Computed values

crystal  symmetry  system  method  remark  result
LaPt2Ge2  I4/mmm  on the lattice of LaFe2Ge2  PET-OMAD-S (machine-learned potential)  -  lowest optical phonon at the zone centre (negative if imaginary) 90.44 cm⁻¹
InB3N4  No. 115  -  GGA-PBEsol  -  lowest optical phonon at the zone centre (negative if imaginary) 148.5 cm⁻¹
MnFe2Co  I4/mmm  -  MACE-MPA-0 (machine-learned potential)  -  lowest optical phonon at the zone centre (negative if imaginary) 124.1 cm⁻¹
In2Al2AsBi3  No. 156  lattice fixed to that of In2Al2AsSb3  PBEsol+SOC  -  lowest optical phonon at the zone centre (negative if imaginary) 10.67 cm⁻¹
CdMgRb2As2  No. 115  -  BEEF-vdW  -  lowest optical phonon at the zone centre (negative if imaginary) 63.92 cm⁻¹
NiFe2W  No. 123  -  r²SCAN  -  lowest optical phonon at the zone centre (negative if imaginary) 157.9 cm⁻¹
CaOsO4  I41/a  -  SevenNet-0 (machine-learned potential)  -  lowest optical phonon at the zone centre (negative if imaginary) 89.90 cm⁻¹
CdZnHgSe3  No. 9  under uniaxial strain of +2% in the [010] direction, other dimensions fixed  r²SCAN  -  lowest optical phonon at the zone centre (negative if imaginary) 27.59 cm⁻¹
Ga3ZrHf2  No. 65  (001)-plane biaxial strain: +2.25%, cell clamped out of plane  r²SCAN  -  lowest optical phonon at the zone centre (negative if imaginary) 102.6 cm⁻¹
AlAsGeSe  No. 156  lattice fixed to that of AlAsSiSe  r2SCAN+D3(BJ)  -  lowest optical phonon at the zone centre (negative if imaginary) 61.91 cm⁻¹
Pd4GeSi  P4mm  -  PET-OMat-S (machine-learned potential)  -  lowest optical phonon at the zone centre (negative if imaginary) 65.20 cm⁻¹
monoclinic BaCO3  P21/m  -  r²SCAN  -  lowest optical phonon at the zone centre (negative if imaginary) 62.34 cm⁻¹
Sc4In3N7  R3m  -3% uniaxial strain along [0001]  GGA-PBEsol  -  lowest optical phonon at the zone centre (negative if imaginary) 71.18 cm⁻¹; mean electronic relative permittivity 9.766; long-wavelength refractive index (mean over directions) 3.125
Fe4RuHf  No. 216  -  MACE-MPA-0 (machine-learned potential)  -  lowest optical phonon at the zone centre (negative if imaginary) 95.43 cm⁻¹
Zr2AgAuZn2  P-6m2  -  HISS  -  lowest optical phonon at the zone centre (negative if imaginary) 87.48 cm⁻¹
Mg5SSeTe3  No. 160  -  GGA-PBEsol  -  lowest optical phonon at the zone centre (negative if imaginary) 26.38 cm⁻¹
Ni2W  No. 71  -  GGA-PBEsol  -  lowest optical phonon at the zone centre (negative if imaginary) 143.9 cm⁻¹
ordered Sc0.5In0.5N  No. 31  -  PET-OMAD-S (machine-learned potential)  -  lowest optical phonon at the zone centre (negative if imaginary) 94.62 cm⁻¹; mean lattice thermal conductivity at 300 K 34.54 W/(m K); mean lattice thermal conductivity at 300 K with a single isotope of each element 34.66 W/(m K)
TaSi3C4  No. 156  -  MACE-MPA-0 (machine-learned potential)  -  lowest optical phonon at the zone centre (negative if imaginary) 94.85 cm⁻¹
ZnPb3Se2Te2  No. 160  -  GGA-PBEsol  -  lowest optical phonon at the zone centre (negative if imaginary) 11.75 cm⁻¹
ZnAuIrZr  No. 119  -  HSE  -  lowest optical phonon at the zone centre (negative if imaginary) 99.83 cm⁻¹
Cd2MgS2Te  No. 156  6 GPa  r²SCAN  -  lowest optical phonon at the zone centre (negative if imaginary) 20.36 cm⁻¹
FeYSr2O6  No. 225  -  vdW-DF2  not the ground state  lowest optical phonon at the zone centre (negative if imaginary) -139.0 cm⁻¹
TaRuPt4  F-43m  -  MACE-MPA-0 (machine-learned potential)  -  lowest optical phonon at the zone centre (negative if imaginary) -60.12 cm⁻¹